Calculated properties

* Sr2Re2O3N3 (space group R-3m): DFT-r2SCAN D_calc 8.67 g/cm3, cohesive energy per atom 5.80 eV/atom, density of states at the Fermi level 0.21 per eV per atom
* cubic Laves phase lanthanum dialuminide (space group Fd-3m): DFT-PBEsol D_calc 4.89 g/cm3, density of states at the Fermi level 0.66 per eV per atom [lab value: density = 4.74 g/cm³ (X-ray density)]
* thorium vanadium nitride (ThVN3) (space group R3c): a fit to the RPA's screening (on r2SCAN's bands) range-separation parameter 1.49 Å⁻¹
* intermetallic FeCu2Be3 (space group P4/mmm): DFT-r2SCAN average volume per atom 9.5 A^3/atom
* intermetallic TcRuAl2 (space group Fm-3m), wavelength: 633, thickness: 10: DFT-PBEsol minimum plasma frequency over polarization directions 8.00 eV, Ep,mid/Ep,max of the three principal plasma energies 1, width of the transparency window above the lowest plasmon 0.00 eV, R(633 nm) 85 %, −ε1/ε2 at 633 nm 3.59, L* 76
* intermetallic NaMgPt (space group F-43m): DFT-r2SCAN average volume per atom 21.8 A^3/atom
* Zr2O2SeS (space group P4mm): DFT-r2SCAN average volume per atom 14.4 A^3/atom
* intermetallic HfIrZn (space group Cmcm): DFT-r2SCAN magnetization M 0.00 μB per atom
* Sc2AsSe (space group P63/mmc): DFT-r2SCAN electron-phonon resistivity at 300 K 26.7 μΩ cm
* DyBi2O4I (space group P4/mmm): DFT-r2SCAN formation energy from the elements -2.10 eV/atom
* CaLa2GeCl4 (space group R-3m): derived from G0W0 from r2SCAN computed fundamental band gap from G₀W₀ 0.70 eV
* zavaritskite (BiOF) (space group P4/nmm): DFT-r2SCAN magnetization M 0.00 μB per atom
* cobalt nickel beryllium silicide (CoNiBeSi) (space group P4/nmm): r2SCAN, at 300 K with vibrations mean atomic volume at room temperature (r²SCAN, lattice vibrations included) 9.77 A^3/atom
* calcium chloride (CaCl2) (space group Cmmm): DFT-HSE06 computed minimum vertical gap between the valence and conduction bands 6.16 eV, D_calc 2.04 g/cm3, energy relative to competing phases 73 meV atom⁻¹ [lab value: CaCl2 (Pnnm): band gap = 10.5 eV (single crystal, XPS and quantum yield), density = 2.15 g/cm³ (given as specific gravity)]
* lanthanum scandium oxide (La3ScO) (space group Pm-3m): PET-OMat, Reuss's bound at 300 K, on a structure that the potential relaxed and DFT didn't Reuss-averaged bulk modulus BR at room temperature (ML potential) 52 GPa
* intermetallic La4Lu (space group Immm): DFT-r2SCAN average volume per atom 35.4 A^3/atom
* lanthanum scandium sulfide (LaScS2) (space group R-3m): isotropic Eliashberg theory in PBEsol superconducting Tc within the isotropic approximation to Eliashberg theory 0.1 K
* cadmium(II) bromide (CdBr2) (space group P-3m1): the Bethe-Salpeter equation (on r2SCAN's bands) S1 exciton binding energy (BSE) 0.383 eV, energy of the first bright exciton relative to the lowest singlet exciton 88 meV, total oscillator strength of the lowest bright exciton 0.45 per nm³, ΔEST 126.2 meV
* TlTaSe2 (space group P-6m2): r2SCAN+rVV10, for the best-conducting or the mean polarisation lowest plasmon energy ħω_p (highest-conductivity or averaged polarization) 1.47 eV
* intermetallic BaInSn4 (space group P6/mmm): DFT-r2SCAN width of the photon-energy interval showing hyperbolic behaviour 0.00 eV, CIELAB chroma 0.00, L* 87, a* 0.00, CIELAB b* 0.00, minimum plasma frequency over polarization directions 3.87 eV
* ilmenite magnesium metatitanate: HSE06, of the electrons alone, at long wavelengths birefringence Δn 0.233, refraction index 2.024 [lab value: refractive index = 2.19 (geikielite (hexagonal), mean index)]
* scandium(III) selenide (Sc2Se3) (space group C2/m): DFT-r2SCAN magnetization M 0.00 μB per atom
* Ti4InB2C2 (space group R3m): DFT-r2SCAN e-ph-limited resistivity at room temperature, minimised over current direction 10.40 μΩ cm, ρ_max/ρ_min over crystal directions 6.49, r2SCAN electron-phonon resistivity at 77 K in the Ziman approximation 0.95 μΩ cm, r2SCAN relative temperature coefficient of the electron-phonon resistivity, d(ln ρ)/dT, at room temperature 0.463 % per K, Drude relaxation time at room temperature (r2SCAN) 47.1 fs, ħω_p (r²SCAN) 2.68 eV
* AgIn2S3Br (space group Ima2), temperature: 300: Boltzmann equation in PET-MAD, on a structure that the potential relaxed and DFT didn't proportion of lattice thermal conductivity due to interband phonon tunnelling at room temperature (Boltzmann transport, machine-learned interatomic potential) 19 %, relative contribution of four-phonon processes to the scattering of heat-carrying modes at room temperature, from the Boltzmann transport equation with a machine-learned potential 14 %, phonon mean free path at 50% cumulative lattice thermal conductivity at room temperature (BTE, machine-learning potential) 20.9 nm